DFT results

Formula	Symmetry	System	Method	Remark	Result
In₂Te₂Se	Cc	selenium on the indium site, Wyckoff position 4a (0.05, 0.26, 0.51)	r²SCAN+rVV10 with HSE06 band edges	-	PL band width W(300 K) for electron capture by the 0 state 0.34 eV
Al₄CuIr₂	R3̄m	-	r²SCAN	-	atomic volume 15 Å³/atom
B1 yttrium antimonide	-	(100) slab, YSb-terminated, with YSb beneath	r²SCAN+rVV10	-	mean tensile surface stress (τ11 + τ22)/2 1.2 N/m
Ge₃O₄	P4₂/mbc	oxygen vacancy, 8g site at (0.33, 0.83, 0.25)	r²SCAN with HSE06 band edges	further charges may be stable	zero-phonon line for electron capture in charge state +1 2.07 eV; Franck–Condon relaxation energy on electron trapping by the +1 charge state 0.94 eV; average phonon energy ⟨ħω⟩ for electron trapping at a defect of charge +1 35 meV; lower limit of the Huang-Rhys parameter for electron capture at q = +1 26.5; classical CC-diagram barrier to nonradiative electron trapping by a defect of charge +1 0.34 eV; Eem (radiative e⁻ capture, initial charge +1) 1.13 eV
Al₂MgSiN₄	I4̄2m	magnesium-site scandium	r²SCAN with HSE06 band edges	further charges may be stable	zero-phonon line energy E_ZPL for capture of a hole by the defect with charge 0 4.05 eV; Franck–Condon shift for hole capture at charge 0 0.73 eV; average vibrational quantum for hole capture by a center of charge 0 81 meV; lower bound on the electron–phonon coupling strength (Huang–Rhys S) for hole capture at defect charge 0 8.9; classical nonradiative hole-trapping barrier (defect charge 0 before capture) 3.80 eV; peak emission energy Eem for hole capture at charge 0 (if radiative) 3.32 eV
In₂Li₂SiSe₆	Cc	indium vacancy, 4a site, fractional coordinates 0.34, 0.07, 0.01, growth limit where the defect forms most readily	r²SCAN+rVV10 with HSE06 band edges	further charges may be stable	defect formation energy E^f for a mid-gap Fermi level 2.04 eV
SrGa₂P₄O₁₄	P1̄	(112) slab, terminated by a half layer of O, with O beneath, from the bulk band edges	r²SCAN	-	electron affinity χ 2.7 eV
GaFeNd₃Se₇	P6₃	(101̄0) slab, terminated by a half layer of Fe, with Se, Se, Se, Nd, Nd, Se, GaSe, Nd, Se, Se, Se, Se, Nd, GaSe, Se, Nd, Nd, Se, Se, Se, 2 Fe and Se beneath, from the bulk band edges	r²SCAN	4f levels left out	electron affinity χ 4.3 eV
pseudowollastonite-type BaGeO3	C2/c	O vacancy, site 8f at 0.22 0.41 0.39	DD-RSH-CAM	further charges may be stable	(2+/+) charge transition level above the VBM 2.83 eV; (2+/+) charge transition level below the CBM 4.92 eV; (+/0) charge transition level above the VBM 3.86 eV; (+/0) charge transition level below the CBM 3.88 eV
Sc₆GeS₄	Cmcm	(100) slab, Sc₆GeS₄-terminated, with Sc₆GeS₄ beneath	r²SCAN	-	mean tensile surface stress (τ11 + τ22)/2 0.3 N/m
GaAuMg	P6̄2m	(112̄0) slab, terminated by a half layer of Ga, with 2 Ga beneath	r²SCAN	-	electron work function 4.2 eV
Y₄N₂Te₃	P2₁/c	(001) slab, Te-terminated, with 2 Te beneath, from the bulk band edges	HSE06	-	electron affinity χ 3.3 eV
manganese tetraphosphide	Cc	phosphorus-site carbon, Wyckoff position 4a (0.29, 0.06, 0.52)	r²SCAN with HSE06 band edges	-	(0/-) charge transition level above the VBM 1.03 eV; (0/-) charge transition level below the CBM 0.69 eV
monoclinic WCaSr₂O₆	-	calcium-site lithium	r²SCAN with HSE06 band edges	-	PL band width W(300 K) for electron capture by the 0 state 0.71 eV
Zn₂Si₂AsP₃	C2	(111̄) slab, ZnSiAsP-terminated, with ZnP beneath, from the bulk band edges	HSE06	-	electron affinity χ 3.8 eV
Pd₀.₇₃₃Zn₀.₂₆₇Cu	Pm3̄m	configurationally random alloy	r²SCAN	The cell didn't keep the structure that is given, since its atoms lie 0.32 Å (rms) from their sites and it was strained by 10%, so its values are those of a distorted form	heat of mixing -56.5 meV/atom; regular solution parameter Ω -0.578 eV per shared site; density 10.13 g/cc; (V − V_Vegard)/V_Vegard 1.5 %
CuBaTeF	P4/nmm	(101) slab, Te-terminated, with CuF beneath	r²SCAN	-	E_surf 0.4 J/m^2
La2Cu2O5	C2/c	(001) surface, ending in Cu over CuO2, from the bulk band edges	HSE06	-	VBM depth below vacuum 5.4 eV
ordered SrSe₀.₅S₀.₅	P4/mmm	(001) slab, SrSe-terminated, with SrS beneath, from the bulk band edges	HSE06	-	VBM depth below vacuum 5.4 eV
Y₄GeO₈	Pnma	(010) slab, terminated by a half layer of O, with a half layer of Y, a half layer of Y, a half layer of O and O beneath, from the bulk band edges	HSE06	-	electron affinity χ 0.6 eV
divanadium carbide	Pnma	(100) slab, V-terminated, with C beneath	r²SCAN	-	change in distance of the outermost V atoms from the slab midplane on relaxation -0.20 Å
TbLiSe₂	R3̄m	selenium vacancy, at the defect's most favorable μ limit	r²SCAN with HSE06 band edges	-	formation energy in the +2 charge state with the Fermi level at the valence band maximum -2.07 eV
Rb2Mo2O5(C2O4)2·2H2O	P21/c	-	r²SCAN+rVV10	-	atomic volume 13 Å³/atom
C5H2N2O6U	C2/c	-	r²SCAN+rVV10	-	E_vac − E_CBM (monolayer) 5.07 eV; vertical distance between the top and bottom atoms of a layer 3.52 Å; basal spacing of the crystal 4.15 Å; d_min (interlayer, atom to atom) 2.72 Å